| crystal | system | functional | remark | result |
|---|---|---|---|---|
| amorphous WO3 with 4.1 OH per nm² (a model of tungsten's native oxide) | reaction C2H3O2* + H2 → AcOH + H* at a full inhibitor layer of acetic acid (bound by AcOH + OH* → C2H3O2* + H2O; 3.4 per nm²), 1.46 nm² cell, gas at 10 Pa | transition-state theory on r2SCAN+rVV10 | this method missed its lab check on layers' densities and losses; from a constrained structure, not a true saddle; one patch of a glass that a learned potential made; other bonds change too; the loss may only thin the layer; the reference surface relaxed to a lower form; with estimated vibrations | log₁₀ of the net reaction rate per surface site (s⁻¹) at 150 °C, side reactions ignored -7.5; log₁₀ of the net reaction rate per surface site (s⁻¹) at 250 °C, side reactions ignored -5.3; log₁₀ of the net reaction rate per surface site (s⁻¹) at 350 °C, side reactions ignored -3.8; log₁₀ of the net reaction rate per surface site (s⁻¹) at 450 °C, side reactions ignored -2.7 |
| clean (111) surface of copper | reaction [C6H6N]* + NiCp2 → C5H5* + [C6H6N]Ni(C5H5) (NiCp2 = bis(cyclopentadienyl)nickel) at a full inhibitor layer of aniline (bound by aniline → C6H6N* + ½ H2; 5.4 per nm²), less one molecule per cell,, 1.48 nm² periodic slab model | optB88-vdW//r2SCAN+rVV10 | not checked against measurements | energy of the separated products relative to the separated reactants 1.21 eV |
| Cl-terminated α-cristobalite SiO2(101) (4.9 Cl/nm²) | reaction Cl* + MoOCl4 → MoOCl5* (bound by one of its O in the place of that Cl), lateral cell area 1.63 nm², under 10 Pa of gas | transition-state theory on HSE06-D3(BJ)//r2SCAN+rVV10 | r2SCAN+rVV10 missed its lab check on sticking probabilities; with estimated vibrations | Arrhenius activation energy at 250 °C, relative to the adsorbed state 1.50 eV; log10 of the first-order rate constant for reaction of the adsorbed species, in s⁻¹, at 250 °C -3.0; log10 of the reverse rate constant in s⁻¹ at 250 °C 2.5; log10 of the one-way (forward) rate per site in s⁻¹ at 250 °C, with no reverse reaction -11.0 |
| bare Ru(0001) | reaction TiBr4 → TiBr3* + Br* at a full inhibitor layer of (dimethylamino)trimethylsilane (bound by SiMe3(NMe2) → SiC5H14N* + ½ H2; 1.9 per nm²), 1.57 nm² cell | r2SCAN+rVV10 | not checked against measurements; the inhibitors move aside, over an unknown barrier | reaction energy with the products still adsorbed, referenced to the separated reactants -2.81 eV |
| bare amorphous HfO2 | tetrakis(dimethylamido)hafnium adsorbed on a full inhibitor layer of aniline (bound by aniline → C6H6N* + H*; 1.7 per nm²), less one molecule per cell,, 1.19 nm² cell | r2SCAN+rVV10 | one patch of a glass that a learned potential made; the reference layer relaxed to a lower form | shortest N–Hf distance between the molecule and the surface (N in the molecule, Hf in the surface) 2.22 Å; shortest Hf–O distance between the molecule and the surface (Hf in the molecule, O in the surface) 2.18 Å; vertical position of the precursor's Hf atom relative to the topmost non-hydrogen atom of the unperturbed layer, positive above -1.0 Å; adsorbate net charge from Bader analysis 0.15 e |
| amorphous Si3N4 with 4.3 NH2 and 4.3 NH per nm² | reaction Mo(CO)6 → MoC6O6(NH2)* (in which the surface's Si-N bond parts, with what it took from the surface in brackets) at a full inhibitor layer of octylphosphonic acid (bound by OctPO3H2 + NH2* → PC8H18O3* + NH3; 4.3 per nm²), 1.16 nm² cell, gas at 10 Pa | transition-state theory on r2SCAN+rVV10 | not checked against measurements; from a constrained structure, not a true saddle; its edge-sharing tetrahedra may be unusually reactive; one patch of a glass that a learned potential made; other bonds change too; the final products' energy is unknown; the slab has a lower form; with estimated vibrations | log₁₀ of the net reaction rate per surface site (s⁻¹) at 150 °C, side reactions ignored -90.7; log₁₀ of the net reaction rate per surface site (s⁻¹) at 250 °C, side reactions ignored -73.4; log₁₀ of the net reaction rate per surface site (s⁻¹) at 350 °C, side reactions ignored -61.7 |
| wurtzite CoO(0001) with 5.7 bridging OH per nm² (a model of cobalt's native oxide) | reaction Ru(acac)2(CO)2 → Ru(acac)(CO)2* + acac* (Ru(acac)2(CO)2 = bis(acetylacetonato)dicarbonylruthenium), 1.40 nm² cell, gas at 10 Pa | transition-state theory on r2SCAN+rVV10 | this method missed its lab check on sticking probabilities; a lower path may exist; a lower, reacted state exists; the product can fall back, so it assumes a further step that takes 1 s | log₁₀ of the net reaction rate per surface site (s⁻¹) at 150 °C, side reactions ignored -4.6; log₁₀ of the net reaction rate per surface site (s⁻¹) at 250 °C, side reactions ignored -4.4; log₁₀ of the net reaction rate per surface site (s⁻¹) at 350 °C, side reactions ignored -4.7; log₁₀ of the net reaction rate per surface site (s⁻¹) at 450 °C, side reactions ignored -6.2 |
| bare W(110) | reaction [C6H5FN]* + MoCl5 → Cl* + [C6H5FN]MoCl4* at a full inhibitor layer of FC6H4NH2 (bound by FC6H4NH2 → C6H5NF* + ½ H2; 2.7 per nm²), 1.48 nm² cell | rev-vdW-DF2//r2SCAN+rVV10 | not checked against measurements; from a constrained structure, not a true saddle; the adsorbed precursor is ionized, so this holds only at about one per cell | activation energy Ea referenced to the adsorbed state 1.00 eV |
| Si(100)(2×1) saturated with one NH2/H pair per dimer (all NH2 on one side of the row) | reaction MoOCl4 → MoCl4* + O*, 1.18 nm² periodic slab model | optB88-vdW//r2SCAN+rVV10 | r2SCAN+rVV10 missed its lab check on barriers | saddle-point energy relative to the isolated reactants -0.57 eV |
| fluorine-functionalized amorphous Al2O3 at a coverage of 7.2 F/nm² | tetrakis(ethylmethylamido)hafnium adsorbed, 2.22 nm² periodic slab model | transition-state theory on ωB97M-V//r2SCAN+rVV10 | not checked against measurements; includes a rearrangement of the surface; one patch of a glass that a learned potential made; the slab has a lower form | Arrhenius activation energy of molecular desorption at 250 °C 3.14 eV; log10 of the molecular desorption rate constant in s⁻¹ at 150 °C -13.1; log10 of the molecular desorption rate constant in s⁻¹ at 250 °C -6.0; log10 of the molecular desorption rate constant in s⁻¹ at 350 °C -1.1; log10 of the molecular desorption rate constant in s⁻¹ at 450 °C 2.4 |
| bare TiN(100) | MoCl5 adsorbed on a full inhibitor layer of phenylphosphonic acid (bound by PhPO3H2 → PC6H6O3* + ½ H2; 4.5 per nm²), 1.78 nm² cell | transition-state theory on optB88-vdW//r2SCAN+rVV10 | not checked against measurements; each molecule is taken to wait as the bound ion; the adsorbed precursor is ionized, so this holds only at about one per cell; with estimated vibrations | Arrhenius activation energy of molecular desorption at 400 °C 1.60 eV; log10 of the molecular desorption rate constant in s⁻¹ at 250 °C 1.4; log10 of the molecular desorption rate constant in s⁻¹ at 400 °C 4.9; log10 of the molecular desorption rate constant in s⁻¹ at 550 °C 7.0 |
| clean NiAl(110) | tetrakis(dimethylamido)hafnium adsorbed on a full inhibitor layer of butanethiol (bound by BuSH → C4H9S* + ½ H2; 6.5 per nm²), 0.92 nm² periodic slab model | optB88-vdW//r2SCAN+rVV10 | not checked against measurements; crowded by its periodic images | non-dissociative adsorption energy (negative if bound) -0.87 eV |
| Cu2O(100) with 5.6 bridging OH per nm² (a model of copper's native oxide), carrying the product of MoCp2H2 → MoH(C5H5)2* + H* | H2 adsorbed, 1.43 nm² periodic slab model | transition-state theory on HSE06-D3(BJ)//r2SCAN+rVV10 | not checked against measurements | Arrhenius activation energy of molecular desorption at 250 °C 0.03 eV; log10 of the molecular desorption rate constant in s⁻¹ at 150 °C 12.0; log10 of the molecular desorption rate constant in s⁻¹ at 250 °C 12.1; log10 of the molecular desorption rate constant in s⁻¹ at 350 °C 12.2; log10 of the molecular desorption rate constant in s⁻¹ at 450 °C 12.2 |
| bare cubic TaN(100), distorted | reaction [C2H6N]* + HfCl4 → Cl* + [C2H6N]HfCl3 at a full inhibitor layer of bis(dimethylamino)dimethylsilane (bound by SiMe2(NMe2)2 → SiC4H12N* + C2H6N*; 1.3 per nm²), 1.54 nm² cell | rev-vdW-DF2//r2SCAN+rVV10 | not checked against measurements; in the adsorbed product the ligand only bridges to the surface; its electronic state is in doubt; the ideal slab's distortion is peculiar to this cell | reaction energy with the products still adsorbed, referenced to the separated reactants -0.05 eV |
| clean (110) surface of molybdenum | reaction Ta(NtBu)(NMe2)3 → Ta(NtBu)(NMe2)2* + NMe2* (Ta(NtBu)(NMe2)3 = (tert-butylimido)tris(dimethylamido)tantalum) at a full inhibitor layer of aniline (bound by aniline → C6H6N* + ½ H2; 2.6 per nm²), less one molecule per cell,, 1.54 nm² periodic slab model | rev-vdW-DF2//r2SCAN+rVV10 | not checked against measurements; from a constrained structure, not a true saddle; its electronic state is in doubt | activation energy Ea referenced to the adsorbed state 0.59 eV |
| OH-terminated a-MoO3 (4.1 OH/nm²) as a model for molybdenum native oxide | reaction Ru(EtCp)(NC4H4) → C11H12NRu* + H* (by C-H scission; Ru(EtCp)(NC4H4) = (ethylcyclopentadienyl)(pyrrolyl)ruthenium), lateral cell area 1.46 nm², under 10 Pa of gas | transition-state theory on HSE06-D3(BJ)//r2SCAN+rVV10 | r2SCAN+rVV10 missed its lab check on sticking probabilities; an upper limit; from a constrained structure, not a true saddle; its electronic state is in doubt; one patch of a glass that a learned potential made; with estimated vibrations | log10 of the first-order rate constant for reaction of the adsorbed species, in s⁻¹, at 250 °C -21.2 |
| clean (111) surface of rhodium | reaction MoO2Cl2 → MoO2Cl* + Cl* at a full inhibitor layer of butanethiol (bound by BuSH → C4H9S* + ½ H2; 7.0 per nm²), less one molecule per cell,, lateral cell area 0.99 nm², under 10 Pa of gas | transition-state theory on optB88-vdW//r2SCAN+rVV10 | not checked against measurements; its electronic state is in doubt; r2SCAN+rVV10's magnetism here may be an artefact; the product can fall back, so it assumes a further step that takes 1 s; the reference layer relaxed to a lower form; with estimated vibrations | log₁₀ of the net reaction rate per surface site (s⁻¹) at 250 °C, side reactions ignored -25.5; log₁₀ of the net reaction rate per surface site (s⁻¹) at 400 °C, side reactions ignored -22.7; log₁₀ of the net reaction rate per surface site (s⁻¹) at 550 °C, side reactions ignored -21.0 |